Computed values

| Compound | Symmetry | Case | Method | Remark | Result |
|---|---|---|---|---|---|
| BiS<sub>2</sub>Sb<sub>3</sub>SeTe<sub>3</sub> | Cm, monoclinic | - | MACE-MPA-0+D3(BJ) (machine-learned potential) | - | BiSb<sub>3</sub>Se<sub>3</sub>Te<sub>3</sub>–BiSb<sub>3</sub>S<sub>3</sub>Te<sub>3</sub> mixing energy (R3m endmembers as reference) -0.123 meV atom⁻¹ |
| Al<sub>2</sub>As<sub>3</sub>Ga<sub>2</sub>Sb | C2, monoclinic | Si-for-As substitution (SiAs) (site 1 of 2), 1/12 substitution | GGA-PBEsol | doubtful | net spin magnetic moment per cell 0.100 Bohr magnetons; highest spin moment of any atom 0.013 Bohr magnetons |
| CsCl-type AgLi | Pm-3m, cubic | - | LDA | - | theoretical bandgap 0.00 eV |
| RhPtAl2 | P4/mmm | (110) surface, 4.4 Å film | LDA | - | mean density of states in a window of roughly ±0.2 eV centred on E<sub>F</sub> 0.504 states/eV per atom |
| BiLi<sub>5</sub>(10-10) | R32, rhombohedral | t<sub>film</sub> = 4.5 Å | GGA-PBEsol | - | mean density of states in a window of roughly ±0.2 eV centred on E<sub>F</sub> 0.393 states/eV per atom |
| NbO<sub>3</sub>Pb | Pm-3m, cubic | Ga-for-Pb substitution (GaPb), 1/8 substitution | GGA-PBEsol | doubtful | energy of substitution -0.47 eV |
| SeTeZn<sub>2</sub> | P3m1, trigonal | - | PET-MAD-S 1.6 (machine-learned potential) | - | polycrystalline shear modulus in the Voigt-Reuss-Hill approximation 26.11 GPa; VRH Young's modulus 67.22 GPa; elastic tensor component C<sub>11</sub> 88.49 GPa; elastic tensor component C<sub>12</sub> 36.51 GPa; elastic tensor component C<sub>13</sub> 29.27 GPa; elastic tensor component C<sub>33</sub> 107.0 GPa |
| C40 tungsten disilicide | - | Nb-for-W substitution (NbW), 1/9 substitution | LDA | doubtful: it includes the strain energy of another functional's geometry | energy of substitution -1.00 eV |